First-principles data

Crystal	System	Functional	Remark	Segregation-induced change in GB specific resistance [fΩ m²]	Area-normalized resistance [fΩ m²]	Mean reflection coefficient for electrons [%]	Landauer–Büttiker conductance per unit area [×10¹⁵ S/m²]
substitutional Cl on the Al site at the Σ5(210)[001] symmetric tilt grain boundary of CsCl-type RuAl	0.84 solute atoms per nm²	LAK + Landauer transport	the same calculation in r2SCAN missed its lab check on pure metals' clean boundaries; may not be converged	-0.030	1.92	71.8	0.3748
P substituting for Si at the (101) twin boundary in MnP-type NiSi	1.98 solute atoms per nm²	LAK + Landauer transport	the same calculation in r2SCAN missed its lab check on pure metals' clean boundaries; a lower structure may exist; may not be converged	-0.090	1.67	50.8	0.3046
Ag-doped Σ13 (431)[$\bar{1}$11] symmetric tilt GB in fcc Cu	substituting for Cu, 1.02 solute atoms per nm²	r²SCAN + Landauer transport	this method missed its lab check on pure metals' clean boundaries; may not be converged	0.008	0.150	14.8	0.9856
Ni-doped Σ3 (112)[1$\bar{1}$0] symmetric tilt grain boundary of fcc Al	interstitial, 1.28 solute atoms per nm²	LAK + Landauer transport	the same calculation in r2SCAN missed its lab check on pure metals' clean boundaries; the solute changed the boundary's structure; may not be converged	0.089	0.440	37.9	0.8619